Simulation summary

[r2SCAN] RbKPbF6 (space group P-31c, trigonal): energy separation ΔE to the next valence band = 0.00 eV
[r2SCAN] V12CuGe3 (space group Pmmm, orthorhombic): dNN(V–V) = 2.30 Å, nearest-neighbour bond length d(V–Ge) = 2.62 Å, nearest-neighbour bond length d(V–Cu) = 2.63 Å